formula; space group; system; theory; remark; isotropic part of the zinc-67 hyperfine coupling [MHz]; ⁶⁷Zn dipolar hyperfine coupling T (A∥ = a_iso + 2T) [MHz]
wurtzite ZnO; P63mc; Pb on Zn's site, charge +1, spin 1/2, about C3v symmetry, nucleus: Zn with 4 O at 1.97 to 1.98 Å, 5.24 Å from the atom with the most spin; r²SCAN on HSE06 geometries; the isotropic part lacks core polarization; -0.92; 0.07